Computed values

Ga3NSbAs in Cc
functional: HSE06
density of states within about 0.4 eV of the Fermi level: 0.037 states/eV per atom
energy of mixing from Ga3NAs2 and Ga3NSb2 in the Imm2 structure: 18.14 meV/atom

ZrTi3B4 in Pmm2
functional: HSE06
computed band gap: 0.0 eV

ZnTiIrGa in F-43m
functional: PBEsol
lowest optical phonon at the zone centre (negative if imaginary): 119.5 cm⁻¹
birefringence (extraordinary less ordinary index): 0.000

Y2ScPt6Pd3 in C2/m, +0.75% biaxial strain in the (010) plane
functional: LDA
density of states within about 0.4 eV of the Fermi level: 0.702 states/eV per atom